{"formula": "melt-quenched amorphous Si0.86Ca0.14O1.111N0.499", "xc": "r2SCAN+rVV10", "remark": "a learned potential made the glass", "dens. [g/cm^3]": 2.673, "modulus of elasticity in tension [GPa]": 110, "average coordination number of the cations": 4.27, "mean bond length ⟨d⟩ [Å]": 1.826, "formation energy relative to the pure elements [eV/atom]": -2.36}
{"formula": "melt-quenched amorphous Ge16As50Se34", "xc": "r2SCAN meta-GGA", "remark": "a learned potential made the glass", "static k value": 12.8}
{"formula": "melt-quenched amorphous Ge18Si24As23Se35", "xc": "r2SCAN+rVV10", "remark": "a learned potential made the glass", "dens. [g/cm^3]": 4.089, "modulus of elasticity in tension [GPa]": 33.5, "mean coordination number (MCN)": 3.05, "mean bond length ⟨d⟩ [Å]": 2.396, "formation energy relative to the pure elements [eV/atom]": -0.128}
{"formula": "melt-quenched amorphous Ga24Sb18Se58", "xc": "r2SCAN with HSE06's shift", "remark": "a learned potential made the glass", "optical constant n at 1550 nm": 2.895}
{"formula": "melt-quenched amorphous Al0.8Si0.12Y0.08O0.796N0.509", "xc": "r2SCAN with HSE06's shift", "remark": "a learned potential made the glass", "computed Tauc gap [eV]": 4.59, "optical constant n at 633 nm": 1.866}
{"formula": "amorphous Si79B21 oxynitride with 18% N", "xc": "r2SCAN with HSE06's shift", "remark": "a learned potential made the glass", "computed Tauc gap [eV]": 5.64, "optical constant n at 633 nm": 1.548}
{"formula": "melt-quenched amorphous As16Sb19Se65", "xc": "a learned potential", "dens. [g/cm^3]": 4.763, "number density n [atoms/nm³]": 33.18}
{"formula": "amorphous In58Mg22Ga10Sn10 oxide", "xc": "r2SCAN with HSE06's shift", "remark": "a learned potential made the glass", "optical constant n at 633 nm": 2.038}
{"formula": "melt-quenched amorphous (In2O3)0.562(SnO2)0.344(ZnO)0.094", "xc": "r2SCAN meta-GGA", "remark": "a learned potential made the glass", "static k value": 15.9}
{"formula": "melt-quenched amorphous 83.8HfO2·11.5SiO2·4.7Al2O3", "xc": "r2SCAN with HSE06's shift", "remark": "a learned potential made the glass", "computed Tauc gap [eV]": 5.61, "optical constant n at 633 nm": 2.013}
{"formula": "melt-quenched amorphous 41.4HfO2·40.2SiO2·18.3Ta2O5", "xc": "r2SCAN with HSE06's shift", "remark": "a learned potential made the glass", "computed Tauc gap [eV]": 5.20, "optical constant n at 633 nm": 1.863}
{"formula": "melt-quenched amorphous 71.7In2O3·23WO3·5.3Al2O3", "xc": "r2SCAN+rVV10", "remark": "a learned potential made the glass", "dens. [g/cm^3]": 6.785, "modulus of elasticity in tension [GPa]": 94.5, "average coordination number of the cations": 5.58, "mean bond length ⟨d⟩ [Å]": 2.105, "formation energy relative to the pure elements [eV/atom]": -1.94}
{"formula": "amorphous Ge16.5Se70.1S13.4", "xc": "a learned potential", "dens. [g/cm^3]": 3.747, "number density n [atoms/nm³]": 31.49, "average CN": 2.333}
{"formula": "melt-quenched amorphous Si9Se91", "xc": "r2SCAN with HSE06's shift", "remark": "a learned potential made the glass", "optical constant n at 1550 nm": 2.553}
{"formula": "melt-quenched amorphous 85.7TiO2·8.6Ta2O5·5.7Al2O3", "xc": "r2SCAN meta-GGA", "remark": "a learned potential made the glass", "static k value": 27.9}
{"formula": "melt-quenched amorphous As48Te52", "xc": "r2SCAN+rVV10", "remark": "a learned potential made the glass", "dens. [g/cm^3]": 5.341, "modulus of elasticity in tension [GPa]": 20.1, "mean coordination number (MCN)": 2.54, "mean bond length ⟨d⟩ [Å]": 2.633, "formation energy relative to the pure elements [eV/atom]": 0.120}
{"formula": "amorphous Fe70B30", "xc": "r2SCAN meta-GGA", "remark": "a learned potential made the glass", "dens. [g/cm^3]": 7.148, "mean coordination number (MCN)": 12.0, "mean bond length ⟨d⟩ [Å]": 2.410, "formation energy relative to the pure elements [eV/atom]": -0.0215}
{"formula": "melt-quenched amorphous Ge21As24Te30Se25", "xc": "r2SCAN with HSE06's shift", "remark": "a learned potential made the glass; this method failed a lab check: Tauc gap, between like materials", "computed Tauc gap [eV]": 0.841}
{"formula": "amorphous Ta67Ga19Ba14 oxide", "xc": "r2SCAN meta-GGA", "remark": "a learned potential made the glass", "static k value": 16.7}
{"formula": "melt-quenched amorphous Si16C38H46 (at.%, mass density 1.887 g cm⁻³)", "xc": "r2SCAN meta-GGA", "remark": "a learned potential made the glass", "static k value": 5.10}
{"formula": "melt-quenched amorphous Al0.6Y0.26Si0.14O0.92N0.433", "xc": "r2SCAN+rVV10", "remark": "a learned potential made the glass", "dens. [g/cm^3]": 3.728, "modulus of elasticity in tension [GPa]": 143, "average coordination number of the cations": 4.74, "mean bond length ⟨d⟩ [Å]": 1.997, "formation energy relative to the pure elements [eV/atom]": -2.70}
{"formula": "melt-quenched amorphous 81HfO2·10.1Al2O3·8.9Y2O3", "xc": "r2SCAN+rVV10", "remark": "a learned potential made the glass", "dens. [g/cm^3]": 8.016, "modulus of elasticity in tension [GPa]": 152, "average coordination number of the cations": 6.09, "mean bond length ⟨d⟩ [Å]": 2.099, "formation energy relative to the pure elements [eV/atom]": -3.68}
{"formula": "amorphous Si77Mg23 oxide", "xc": "r2SCAN with HSE06's shift", "remark": "a learned potential made the glass", "computed Tauc gap [eV]": 6.47, "optical constant n at 633 nm": 1.490}
{"formula": "amorphous In50Sn29Mg21 oxide", "xc": "r2SCAN meta-GGA", "remark": "a learned potential made the glass", "static k value": 15.5}
{"formula": "melt-quenched amorphous Si89H11 (at.%, mass density 2.149 g cm⁻³)", "xc": "r2SCAN+rVV10", "remark": "a learned potential made the glass", "modulus of elasticity in tension [GPa]": 96.8, "mean coordination number (MCN)": 3.98, "mean bond length ⟨d⟩ [Å]": 2.361, "formation energy relative to the pure elements [eV/atom]": 0.248, "hydrostatic pressure [GPa]": -0.35}
{"formula": "melt-quenched amorphous Ge11Sb33Te31S25", "xc": "r2SCAN with HSE06's shift", "remark": "a learned potential made the glass", "optical constant n at 1550 nm": 4.275}
{"formula": "melt-quenched amorphous 86SiO2·14BaO", "xc": "r2SCAN meta-GGA", "remark": "a learned potential made the glass", "static k value": 5.67}
{"formula": "amorphous Al76B24 oxide", "xc": "r2SCAN with HSE06's shift", "remark": "a learned potential made the glass", "computed Tauc gap [eV]": 5.94, "optical constant n at 633 nm": 1.633}
{"formula": "melt-quenched amorphous 47.1Ga2O3·27.9ZnO·25SiO2", "xc": "r2SCAN with HSE06's shift", "remark": "a learned potential made the glass", "optical constant n at 633 nm": 1.820}
{"formula": "melt-quenched amorphous Si19Sb12Se54S15", "xc": "r2SCAN meta-GGA", "remark": "a learned potential made the glass", "static k value": 10.4}
{"formula": "melt-quenched amorphous Si0.91Ti0.09O1.714N0.19", "xc": "r2SCAN meta-GGA", "remark": "a learned potential made the glass", "energy of formation (E_form) [eV/atom]": -2.688}
{"formula": "melt-quenched amorphous La0.53Al0.29Sr0.18O1.097N0.209", "xc": "r2SCAN meta-GGA", "remark": "a learned potential made the glass", "static k value": 19.1}